Within DFT (r2SCAN), Zn$_3$Pd$_2$Sr [Cmcm] is found to have a formation energy from the elements of -0.5 eV atom⁻¹.
Cd$_2$MgS$_3$ [Cmc2$_1$] was studied in hybrid DFT (HSE06), where its formation energy from the elements equals -1.0 eV atom⁻¹.
Within DFT (r2SCAN), GaRbO$_2$ [Pbca] is found to have a formation energy from the elements of -2.0 eV atom⁻¹.
Within DFT (r2SCAN), Zn$_3$Ag$_2$Ca [Cmmm] is found to have a formation energy from the elements of -0.2 eV atom⁻¹.
Within r²SCAN+rVV10, In$_2$Mg$_3$Sr [C2/m] is found to have a formation energy from the elements of -0.3 eV atom⁻¹.
Within DFT (r2SCAN), CuBi$_3$Ge$_6$O$_{18}$ [P1] is found to have a formation energy from the elements of -1.5 eV atom⁻¹.
Within DFT-PBEsol, SnNi$_4$Zr [F$\bar{4}$3m] is found to have a formation energy from the elements of -0.4 eV atom⁻¹.
Within DFT (r2SCAN), AlZn$_2$Hf [P4/mmm] is found to have a formation energy from the elements of -0.4 eV atom⁻¹.
InNi$_2$Th$_4$Ge$_4$ [C2/m] was studied in DFT (r2SCAN), where its formation energy from the elements equals -0.7 eV atom⁻¹.
Within DFT (r2SCAN), Ir$_4$ThLu [F$\bar{4}$3m] is found to have a formation energy from the elements of -0.9 eV atom⁻¹.
Ba5Ge2N6 [P212121] was studied in DFT (r2SCAN), where its formation energy from the elements equals -0.7 eV atom⁻¹.
Within r²SCAN+rVV10, monoclinic AgCuIn₂Te₂Se₂ [C2, #5] is found to have a formation energy from the elements of -0.4 eV atom⁻¹.
Within r²SCANh, Mg$_3$BN$_3$ [P6$_3$/mmc] is found to have a formation energy from the elements of -1.0 eV atom⁻¹.
Within DFT (r2SCAN), CuYTe$_2$ [P2/m] is found to have a formation energy from the elements of -1.1 eV atom⁻¹.
Ge$_2$As$_2$Se$_5$ [P$\bar{3}$m1] was studied in vdW-DF-cx, where its formation energy from the elements equals -0.2 eV atom⁻¹.
Within r²SCANh, CaHg7Zn24S32 [Cm] is found to have a formation energy from the elements of -0.9 eV atom⁻¹.
Within DFT (r2SCAN), Ga$_8$Ir$_3$Dy$_3$ [Immm] is found to have a formation energy from the elements of -0.8 eV atom⁻¹.
Within DFT (r2SCAN), Rh$_3$MgB$_2$ [P6/mmm] is found to have a formation energy from the elements of -0.5 eV atom⁻¹.
Within DFT (r2SCAN), BiCdAu$_2$ [P4/mmm] is found to have a formation energy from the elements of 0.0 eV atom⁻¹.
Within DFT (r2SCAN), Cu$_7$Pd$_6$ [P6$_3$/mmc] is found to have a formation energy from the elements of -0.1 eV atom⁻¹.
Within DFT (r2SCAN), Hf2SnO5 [Pmmn] is found to have a formation energy from the elements of -3.0 eV atom⁻¹.
Within B3LYP, TiCu$_8$Si$_3$S$_{12}$ [P1] is found to have a formation energy from the elements of -0.7 eV atom⁻¹.
Within DFT (r2SCAN), CuTaGe$_{24}$Si$_{32}$P$_6$ [P1] is found to have a formation energy from the elements of 0.1 eV atom⁻¹.
Sc$_3$Se$_2$S [Immm] was studied in DFT-PBEsol, where its formation energy from the elements equals -1.8 eV atom⁻¹.
Ag$_2$SrGeS$_4$ [I222] was studied in r²SCAN+rVV10, where its formation energy from the elements equals -0.9 eV atom⁻¹.
Within r²SCAN+rVV10, NbBaS$_3$ [P6$_3$/mmc] is found to have a formation energy from the elements of -1.8 eV atom⁻¹.
Within DFT (r2SCAN), CoPt7 [Fm-3m] is found to have a formation energy from the elements of -0.1 eV atom⁻¹.
AgPtAsS2 [Cmc21] was studied in DFT (r2SCAN), where its formation energy from the elements equals -0.4 eV atom⁻¹.
Within DFT (r2SCAN), Nb$_{24}$Hf$_8$C$_{31}$F [Pm$\bar{3}$m] (spin polarization neglected) is found to have a formation energy from the elements of -0.8 eV atom⁻¹.
Ta$_2$SiC [P6$_3$/mmc] was studied in DFT (r2SCAN), where its formation energy from the elements equals -0.6 eV atom⁻¹.
Within HSEsol, Hg$_3$Mg$_8$CaSe$_{12}$ [P1] is found to have a formation energy from the elements of -1.2 eV atom⁻¹.
SrNbO3 [Pnma] was studied in DFT (r2SCAN), where its formation energy from the elements equals -3.1 eV atom⁻¹.